According to r²SCAN+rVV10, a freestanding (001)-oriented monoclinic ZrO2 (P21/c) thin film with a thickness of 6 cation layers (Al,F co-doped 2×1 cell, 1 Al on Zr and 1 F on O per 54 Å² cell, bare, dopants in the outermost cation layer) (remark: not checked against measurements) has an incorporation energy per Al (corundum-type α-Al2O3 and HF → monoclinic ZrO2 and H2O) of -1.464 eV per Al and a dopant-induced shift in the vacuum-level step ΔE_vac (dopant side minus far side) of 0.35 eV.